DFT-r2SCAN predicts that a neutral Pd-site vacancy in AgPdSr2 (P2_1/m) (relative to the pure elements, supercell of 32 atoms) has an energy of formation of 1.37 eV.
DFT-PBEsol predicts that a (10-10) slab of Ga2GeMn2 (P-3m1) (t_film = 7.1 Å) has an average nearest-neighbor distance ⟨d_NN⟩ of 2.432 angstrom, an extent of the slab's atomic coordinates along the surface normal of 5.758 angstrom and a minimum nearest-neighbour distance of 2.387 angstrom.
HSE12 gives a sheet of ThOI2 (R3m) (2 layers) a theoretical E_g of 2.80 eV.
TASK predicts that a neutral P-site vacancy (site 1 of 2) in Al3AsPSb (P1) (supercell of 48 atoms) has a net spin magnetic moment per cell of 0.994 μ_B and a maximum atom-resolved spin moment of 0.180 μ_B.
DFT (LDA) gives a (1 0 0) slab of gamma-As2Rh2Sr (t_film = 8.1 Å) a workfunction of 4.17 eV.
DFT (LDA) predicts that RbCrC2O6 (R-3) has a maximum atom-resolved spin moment of 2.991 μ_B.
HSE12 predicts that S replacing Se in Co2RbSe2 (I4/mmm) (1 out of 10) (remark: doubtful: the cells may be in different spin or electronic states, so their differences needn't come from the stated change) has a net spin magnetic moment per cell of 25 μ_B and a maximum atom-resolved spin moment of 2.427 μ_B.
DFT-r2SCAN predicts that a (100) film of La5Ir2Zn5 (about 12 Å thick (on the ordered crystal's own axes)) has a workfunction of 2.61 eV.
SCAN+rVV10 gives a (1 1 0) slab of Hf2MgZr (P4mm) (t_film = 10.9 Å) a DOS within ~0.2 eV of E_F of 1.127 states/eV per atom.
BEEF-vdW gives a (11-20) slab of Al4NP3 (R3m) (t_film = 9.2 Å) an ionisation energy of 5.80 eV.
DFT-HSE06 predicts that the neutral Al self-interstitial in AgAl7La2 (P-4m2) (supercell of 30 atoms) has a DOS within ~0.4 eV of E_F of 0.362 states/eV per atom.
MACE-MPA-0 (machine-learned potential) gives Zr substituting for Sc (next to 6 Cl) in Sc7NiCl12 (R-3) (1 in 14) a substitution energy E_sub of 1.54 eV.